Calculated properties

We ran PBE0-D3(BJ)//ωB97X-D3(BJ) on the gas-phase dissociation Me2S2 → SMe + SMe (parent molecule: dimethyl disulfide) (remark: not checked against measurements) and found that its bond dissociation energy at 0 K is 2.70 eV.
When an isolated neutral Zn–Cs atom pair (ΔE = E_pair − ΣE_atom, lowest electronic state identified) is calculated with scalar-relativistic PBE0 (remark: not checked against measurements), the interaction energy (0.3 Å apart) is 9803.9 eV, the interaction energy (0.35 Å apart) is 6610.3 eV, the interaction energy (0.4 Å apart) is 4642.2 eV, the interaction energy (0.45 Å apart) is 3265.1 eV, the interaction energy (0.5 Å apart) is 2344.7 eV and the interaction energy (0.6 Å apart) is 1305.0 eV.
When nickel diffusing by the vacancy mechanism in hexagonal titanium diboride (TiB2) (No. 191) (on the Ti sublattice, in a pair with one Ti vacancy) is calculated with PBEsol on r2SCAN geometries (remark: not checked against measurements; may not be converged with the cell's size), the solute-vacancy binding energy (positive if they attract) is 0.11 eV.
We ran hybrid DFT (HSE06) on interstitial silicon (Si_i) in zinc-blende SiGe (No. 216) (an ordered alloy, charge -1, spin 1/2, about C1 symmetry, nucleus: Si with 1 Si at 2.35 Å and 3 Ge at 2.41 Å, 4.34 Å from the atom with the most spin) (remark: the state is in doubt; probably depends on the cell's size; the isotropic part lacks core polarization) and found that its isotropic ²⁹Si hyperfine coupling a is -109 MHz and its axial ²⁹Si hyperfine coupling b (A∥ = a + 2b) is -2.72 MHz.
When the gas-phase dissociative ionization e⁻ + SnCl3(NEt2) → SnCl3 + NEt2⁺ (rearranged) + 2 e⁻ is calculated with PBE0-D3(BJ)//ωB97X-D3(BJ) (remark: not checked against measurements), the thermochemical threshold energy at 0 K is 7.53 eV.
When an antimony substitutional on silicon (Sb_Si) in 3C-carborundum (No. 216) (defect charge +1, concentration 1e20 cm⁻³, carrier-phonon scattering not included) is calculated with HSE06 (partly with r2SCAN force constants) + T-matrix and Boltzmann transport (remark: the same calculation in r2SCAN missed its lab check on dopants that give free carriers; from a small supercell, whose images affect the defect strongly), the mean phonon-defect scattering rate from the mass change alone (2 THz) is 0.96 ns⁻¹, the mean phonon-defect scattering rate from the mass change alone (3 THz) is 7.8 ns⁻¹, the mean phonon-defect scattering rate from the mass change alone (4 THz) is 59 ns⁻¹, the mean phonon-defect scattering rate from the mass change alone (6 THz) is 310 ns⁻¹, the mean phonon-defect scattering rate from the mass change alone (8 THz) is 81 ns⁻¹ and the mean phonon-defect scattering rate from the mass change alone (12 THz) is 60 ns⁻¹.
We ran ωB97M-V//PBE0-D3(BJ) on gaseous Fe(hfac)3 (hfac: hexafluoroacetylacetonato) (remark: a ground state's spin is unsure) and found that its energy of the doublet relative to the sextet is 36.7 kJ/mol and its energy of the quartet relative to the sextet is 66.6 kJ/mol.
When SiF2N(CH3)2 on the Si-terminated (021) facet of TiSi2 in the C49 structure (axis convention a < c < b) is calculated with rev-vdW-DF2 (remark: this method missed its lab check), the formation energy (against CH4(g), NH3(g), SiH4(g), HF(g) and H2(g)) is -2.13 eV.
We ran optB88-vdW//rev-vdW-DF2 on the reaction WBr3* → WBr2* + Br* on Si-terminated tetragonal WSi2(112) (remark: the same calculation in rev-vdW-DF2 missed its lab check) and found that its activation barrier from the adsorbed reactant is 0.18 eV.
We ran LAK on r2SCAN geometries on an O atom (bonded to 1 In and 3 Zn; 3.06 Å from the defect) at an O vacancy (charge 0; the missing O was bonded to 4 Zn; nearest metals Zn at 1.5 Å, Zn at 1.8 Å, Zn at 1.9 Å, Zn at 2.8 Å and Zn at 3.3 Å) in non-crystalline In–Ga–Zn oxide with [In]:[Ga]:[Zn] = 1:1:4 (remark: such values missed their lab check; a learned potential made the glass) and found that its quadrupole coupling C_Q of ¹⁷O is -1.94 MHz.
We ran r2SCAN-D4//PBE0-D3(BJ) on the gas-phase reaction MoCl5 + SiH4 → MoHCl4 + SiH3Cl (remark: not checked against measurements) and found that its activation enthalpy at 298 K (one step, from separated reactants) is 57.5 kJ/mol.
When a Zn atom (bonded to 5 O at 2.05 to 2.20 Å) in non-crystalline In–Ga–Zn oxide with [In]:[Ga]:[Zn] = 2:1:2 (no defects, quench #2) is calculated with HSE06 on r2SCAN geometries (remark: such values missed their lab check; a learned potential made the glass), the quadrupole coupling C_Q of ⁶⁷Zn is -18.4 MHz.
When Zn,O-codoped wurtzite GaN with 4.17% of the cation sites occupied by Zn and 4.17% of the anion sites by O (fully relaxed Ga46Zn2N46O2 supercell, one special quasi-random structure) is calculated with r2SCAN+rVV10 (remark: this method missed its lab check), the optical permittivity perpendicular to c is 5.35 and the optical permittivity along c is 5.51.
We ran DFT (LDA) on wurtzite-type AlN with magnesium substituted on 16.7% and silicon on 16.7% of the cation sites ((0001) film, 0% biaxial strain, one Al32Mg8Si8N48 SQS) (remark: the same calculation in r2SCAN+rVV10 missed its lab check) and found that its electromechanical coupling kt² is 7.9 %.
We ran rev-vdW-DF2 on a single Hf-for-Rh substitution 0.8 Å deep in Si-terminated RhSi(011) (MnP prototype) (shortest axis b, longest axis c) (remark: metastable, as a structure with a displaced host atom lies lower) and found that its height of Hf above the clean surface's top atoms is -0.40 Å, its displacement of Hf from the lattice site is 0.42 Å, its distance from Hf to the nearest Si is 2.60 Å, its distance from Hf to the nearest Rh is 2.74 Å, its Bader charge of Hf is 1.44 e and its largest displacement of a host atom is 0.47 Å.
When a C dangling bond (backed by three Si) with added F near the interface of Al2O3 on 4H-SiC(0001) (1.1 Å into the 4H-SiC from interface 2, the C face, (000-1), of 4H-SiC against Al2O3) is calculated with hybrid DFT (HSE06) (remark: one site in one model; the passivant also bonds to other atoms), the net spin moment (charge state 0) is 0.00 μB, the length of the F atom's shortest bond, to C (charge state 0) is 1.484 Å and the intrinsic atomic orbital (IAO) charge of the F atom (charge state 0) is -0.28 e.